DFT results

monoclinic GeSiN2O in P2_1, #4, +2.25% equibiaxial strain in (100)
functional: PET-OMat-S (machine-learned potential)
energy relative to the unstrained cell: 9.427 meV/atom
mean in-plane stress, positive in tension: 5.070 GPa

gallium nitride (GaN), +3% equibiaxial strain in (0001)
functional: GLLB-SC
calculated smallest direct gap: 2.708 eV
lab value: unstrained GaN (2H, P63mc): band gap 3.44 eV (direct)

simple cubic Bi in Pm-3m, at 3 GPa
functional: r²SCAN+rVV10
density of states within about 0.2 eV of the Fermi level: 0.499 states/eV per atom
mean Fermi velocity: 18.41 10⁵ m/s

Sc6GaAlN8 in P3m1
functional: MACE-MPA-0 (machine-learned potential)
remark: doubtful
energy of formation: -1.56 eV per atom